GaSb
functional: an eight-band fit to HSE06 with spin-orbit coupling
effective Kane energy in the fit to HSE06's bands: 20.80 eV
mass of the lowest empty band at Γ in the fit to HSE06's bands: 0.036 m₀
heavy holes' mass along [100] in the fit to HSE06's bands: 0.24 m₀